First-principles data

α-Al2O3 in R-3c, Mn on Al's site, net spin 3 μB at charge +1 and 4 μB at charge 0 by r²SCAN (remark: a lower electronic state was found; such barriers missed their lab check, and real ones can be far lower) → Marcus barrier for electron capture in charge state +1 1.98 eV, classical hole trapping barrier from configuration-coordinate potential energy curves, defect charge 0 before capture 0.34 eV, hole capture barrier from Marcus theory (initial charge state 0) 0.22 eV
a-SiCN:H (21 at.% H, Si<sub>46</sub>N<sub>32</sub>C<sub>26</sub>H<sub>28</sub>), reaction Si-H + HBr → Si-Br + H2 of one molecule with one Si-H bond, attack at a single representative 1.5 Å bond, on a four-coordinate Si with H at 1.50 Å and C at 1.78, 1.82 and 1.97 Å, departing H bound to 1 Si by r2SCAN+rVV10 (remark: this method missed its lab check on reaction energies; the glass is a bond-switching model; this glass's gap and easiest reactions may be those of defects) → reaction energy (relative to the gas-phase molecule and pristine glass, by-product in the gas phase, negative if exothermic) -0.91 eV
solution-phase oxidation of the Ge-Ge linkage of Ge(GeH<sub>3</sub>)<sub>2</sub>(OH)-GeH<sub>3</sub> (a molecular cluster representing germanium) by H<sub>2</sub>O<sub>2</sub> together with NH<sub>3</sub> in water, stepwise oxidation by 1 molar preassociated etchant with 3 added explicit waters by ωB97M-V/SMD//B3LYP-D4 (remark: this method missed its lab check) → relative electronic energy of the pre-reactive complex (separated reactants set to zero) -42.8 kJ/mol, ΔE<sub>el</sub>(separated reactants → TS1, Ge–O formation + H transfer) -17.7 kJ/mol, electronic energy of the intermediate adduct with respect to the isolated reactants -17.7 kJ/mol, electronic energy of the second transition state relative to the separated reactants, Ge-O forms, Ge-Ge breaks, O-O breaks and H transfer 45.4 kJ/mol, electronic energy ΔE of the product complex referenced to the free reactants -409.7 kJ/mol
rhombohedral YOF in R-3m, K on Y's site by HSE06 (remark: this charge state isn't settled) → nearest-neighbour K–F distance, charge state +4 2.38 Å, magnitude of the K displacement from its lattice site for defect charge +4 0.24 Å, nearest-neighbour K–F distance, charge state +1 2.34 Å, magnitude of the K displacement from its lattice site for defect charge +1 0.53 Å, nearest-neighbour K–F distance, charge state 0 2.36 Å, magnitude of the K displacement from its lattice site for defect charge 0 0.48 Å